Crystal	Symmetry	Functional	Result
BaCaPb	Pnma	r2SCAN+rVV10	volume 38.2 Å^3/atom
PuPtP	P63/mmc, No. 194	r2SCAN	net magnetization 0.00 μB/atom
Y2MoO6	C2/c	r2SCAN+U	static k value 17.5
ZrTe5	Cmcm, No. 63	vdW-DF3-opt2	net magnetization 0.00 μB/atom